Computed values

r2SCAN+D3(BJ) run on Hf2Ti2VSe10 (C2/m), sheet, 1 layer finished: mean nearest-neighbour (NN) spacing = 2.571 Å, thickness t measured between outermost atomic centres = 3.184 Å, lattice constant a = 3.598 Å, cell length b = 31.16 Å
r2SCAN run on YPt2Zn (P4/mmm), neutral Pt-on-Y antisite, 32-atom cell, from the pure elements finished: defect formation energy = 2.6 eV
BEEF-vdW run on hafnium monosulfide (HfS) (I41md), (110) surface plane, 11.9 Å film (remark: doubtful: it includes the strain energy of another functional's geometry) finished: specific surface energy = 1.6 J m⁻²
r2SCAN+D3(BJ) run on ZrTiS2Se2 (Cm) finished: computed bandgap = 0.3 eV
HSE06 run on magnesium vanadium sulfide MgV4S8 (F-43m), (001) surface plane, 9.7 Å film (remark: doubtful: the cells may be in different spin or electronic states, so their differences needn't come from the stated change) finished: largest single-site spin moment (m_max) = 1.717 μB
r2SCAN+SOC run on Cd6SnSi5P9As3 (P1), middle pair (remark: doubtful: it includes the strain energy of another functional's geometry) finished: E(pair) − E(isolated defects) = -0.074 eV
r2SCAN run on CuI2Cl (P21/m) finished: Debye temperature (elastic) = 154.7 K
PBEsol run on Y-Sc-Pd-Ga compound YScPd2Ga2 (P-3m1) finished: D(E) averaged from about 0.2 eV below to about 0.2 eV above E_F = 0.555 states/eV per atom
r2SCAN+rVV10 run on Cd3HgZn2Te6 (P1), neutral Te vacancy (site 6 of 6), 36-atom cell finished: computed largest spacing between adjacent energy levels near the Fermi level = 1.451 eV, computed ε(lowest unoccupied) − ε(highest occupied) = 1.451 eV
vdW-DF run on W-Mo compound W3Mo5 (Pmm2) finished: D(E) averaged from about 0.4 eV below to about 0.4 eV above E_F = 0.622 states/eV per atom
PET-OMAD-S (machine-learned potential) run on Mo-Rh-Zn compound MoRh2Zn (P4/mmm) finished: E_f = -0.3 eV per atom
LDA run on Na2CdTiO4 (I-4) finished: effective mass of electrons = 0.68 m_0
r2SCAN+rVV10 run on W-Mo-Ru-Co compound WMoRu5Co (Amm2), neutral tungsten-on-cobalt antisite defect, 32-atom cell, from the pure elements finished: defect formation energy = 0.7 eV
LDA run on In4AlP2As3(010) surface (Cm), 4.2 Å film finished: ionization potential = 5.5 eV
r2SCAN run on ZrRh3B (Pm-3m), Cu substituting for Rh, 1 in 24 finished: energy of substitution = 2.2 eV
r2SCAN run on HfTi2Fe3IrRh2Ga3 (Cm) finished: E_f = -0.6 eV per atom